{"formula": "gaseous Si2Cl6", "case": "name: hexachlorodisilane (HCDS)", "xc": "ωB97M-V//ωB97X-D3(BJ)", "change in the cation's energy on relaxing from the neutral's geometry [eV]": -0.79}
{"formula": "amorphous oxide with a metal composition of In:Ga:Zn = 1:3:6", "case": "O atom (bonded to 1 Ga and 3 Zn; 3.28 Å from the defect) at an O vacancy holding one H (charge +1; as H on metal; the missing O was bonded to 1 Ga and 3 Zn; nearest metals Zn at 1.7 Å, Zn at 1.9 Å, Zn at 2.2 Å, Ga at 2.9 Å and Zn at 2.9 Å)", "xc": "r²SCAN", "remark": "not checked against measurements; a learned potential made the glass; without the cell's charged background, about 0.2 eV higher per unit of positive charge; with the core hole its sign may differ", "initial-state O 1s binding-energy shift (relative to its element's mean in the defect-free film) [eV]": 0.16, "initial-state O 1s binding-energy shift (relative to the same atom without the defect) [eV]": 0.14}
{"formula": "CHCCCH2CHC* on Ir(111)", "xc": "rev-vdW-DF2", "shortest bond from adsorbate C to surface Ir [Å]": 2.00, "longest C-C bond length within the adsorbate [Å]": 1.53}
{"formula": "α-cristobalite SiO2(101) with 4.9 single silanols per nm²", "case": "band of the antisymmetric Mo-Cl stretch of Cl bonded to Mo (the higher in wavenumber of 2 such; one mode per cell) at the reacting site before the step O-MoCl4* + H2O + H2O → O-MoCl3(OH)* + HCl + H2O (earlier: MoCl5 binds at O-H and loses Cl as HCl), 1.6 nm² cell", "xc": "rev-vdW-DF2", "mean length of the stretching bonds [Å]": 2.254}
{"formula": "unsupported 8-cation-layer ZrO2 (112) slab cleaved from the tetragonal P42/nmc phase", "case": "indexing cell 3.6 Å × 3.6 Å × 5.2 Å, O-to-NH substitution density of 3 per 37 Å² per side", "xc": "r²SCAN+rVV10", "remark": "not checked against measurements", "change from the bulk in the spacing between cation layers 1 and 2 (counted from the surface, mean of both faces) [%]": -14.4, "change from the bulk in the spacing between cation layers 2 and 3 (counted from the surface, mean of both faces) [%]": 4.7, "change from the bulk in the spacing between cation layers 3 and 4 (counted from the surface, mean of both faces) [%]": 0.7, "change from the bulk in the spacing between cation layers 4 and 5 (counted from the surface, mean of both faces) [%]": -0.8}
{"formula": "hafnia", "sg": "Pca2_1", "case": "missing oxygen atom, charge +1, spin 1/2, on the O site with 3 Hf at a mean 2.10 Å, about C1 symmetry, nucleus: O with 3 Hf at 2.05 to 2.14 Å, 3.24 Å from the atom with the most spin, mean of 2 alike", "xc": "PBEsol on HSE06 geometries", "remark": "the electron may be partly the host's own", "isotropic ¹⁷O hyperfine coupling a [MHz]": -10.9, "axial ¹⁷O hyperfine coupling b (A∥ = a + 2b) [MHz]": -3.26, "quadrupole coupling eQVzz/h of ¹⁷O [MHz]": 0.98, "net spin on the atom (in its Voronoi cell) [electrons]": 0.047}
{"formula": "SiH(AsH3)⁻ formation by electron attachment to gas-phase SiH2(AsH3) with loss of a neutral hydrogen atom", "xc": "CCSD(T)//ωB97X-D3(BJ)", "remark": "not checked against measurements; a ground state's spin is unsure", "thermochemical threshold energy at 0 K [eV]": 2.46}
{"formula": "BN", "sg": "F-43m", "case": "C on N's site, charge 0, spin 1/2, about C3v symmetry, nucleus: B with 4 N at 1.56 Å, 3.88 Å from the atom with the most spin, mean of 3 alike", "xc": "HSE06", "quadrupole coupling eQVzz/h of ¹¹B [MHz]": -0.08, "net spin on the atom (in its Voronoi cell) [electrons]": 0.004, "net p spin on the atom (in its PAW sphere) [electrons]": 0.003}